First-principles data

According to DFT-PBEsol, As₂BaMgSr (Cmc2₁, #36) has a bulk modulus B of 40 GPa.
At the DFT-PBEsol level, MgSn₄Te₅ (R3̄m, #166) shows a bulk modulus B of 47 GPa.